r2SCAN+rVV10 predicts that P63/mmc Ru(10-10) on P213 FeSi(100) has a shortest distance across of 2.25 Å and an interface dipole of 0.253 eV.

r2SCAN+rVV10 gives a Fe2P-type Pd2Si(10-10)/tetragonal InGaSb2(100) [zincblende (110)] stack a shortest distance across of 2.61 Å and an interface dipole of 0.687 eV.

r2SCAN+rVV10 predicts that Pbam Y4C5(110) on I-42m Cu2HgSiTe4(110) has a shortest distance across of 1.96 Å and an interface dipole of -1.25 eV.

r2SCAN+rVV10 predicts that a hexagonal Nb3Te4(10-10)/monoclinic InGa3N4(010) [wurtzite (11-20)] stack has a shortest distance across of 1.90 Å and an interface dipole of -0.724 eV.

r2SCAN+rVV10 gives a cubic Nb3Ge(100)/orthorhombic Sr2Sn(100) stack a shortest distance across of 2.91 Å and an interface dipole of 1.93 eV.

r2SCAN+rVV10 predicts that Fm-3m LaSe(100) on Fm-3m PbS(100) has a shortest distance across of 2.98 Å and an interface dipole of -0.853 eV.

r2SCAN+rVV10 gives Pm-3m HfIr3(111) on Pna21 BeSiN2(100) a shortest distance across of 2.09 Å and an interface dipole of 0.0851 eV.

r2SCAN+rVV10 gives a fcc Cu(100)/scheelite-type SrZnF4(001) stack a shortest distance across of 2.04 Å and an interface dipole of 0.0912 eV.

r2SCAN+rVV10 gives a cubic SrO(100)/hexagonal AlN(11-20) stack a shortest distance across of 1.95 Å.

r2SCAN+rVV10 gives a B1 ThSe(100)/cubic ZnS(110) stack a shortest distance across of 2.66 Å and an interface dipole of -1.64 eV.

r2SCAN+rVV10 predicts that a face-centered cubic Au(111)/orthorhombic ScAlN2(110) [wurtzite (10-10)] stack, coincidence cell 4 has a shortest distance across of 2.22 Å and an interface dipole of 1.72 eV.

r2SCAN+rVV10 predicts that a face-centered cubic Pd(111)/SnSe(100) [Pnma] stack has a shortest distance across of 2.56 Å and an interface dipole of 1.38 eV.

r2SCAN+rVV10 predicts that an orthorhombic Ag3PS4(010)/cubic Si(111) stack has a shortest distance across of 2.12 Å.

r2SCAN+rVV10 gives a TiSi2(010) [Cmcm]/B1 LiF(100) stack a shortest distance across of 2.29 Å and an interface dipole of 1.86 eV.

r2SCAN+rVV10 gives a delafossite PtCoO2(11-20)/anti-Ruddlesden-Popper Na4OI2(001) stack a shortest distance across of 2.39 Å and an interface dipole of 0.969 eV.

r2SCAN+rVV10 predicts that a cubic YMg(110)/cubic SrO(100) stack has a shortest distance across of 2.27 Å and an interface dipole of 3.65 eV.